Simulation summary

1. Fe(111) (Im-3m) on a LaMg3(111) (Fm-3m) substrate: r²SCAN+rVV10 interface separation energy 2.83 J/m^2, minimum atom–atom distance between film and substrate 2.61 Å, contact potential difference Φ(Fe) − Φ(LaMg3) 0.29 eV
2. YGe3(010) (Cmcm) on a CaHI(001) (P4/nmm) substrate: r²SCAN+rVV10 (remark: this method failed a lab check: work of separation) interface separation energy 0.53 J/m^2